compound, symmetry, case, method, lowest optical phonon at the zone centre (negative if imaginary) [cm⁻¹]
ZnHgSeTe, #25, -0.5% isotropic strain within the (100) plane, Stillinger-Weber (force field), 79.09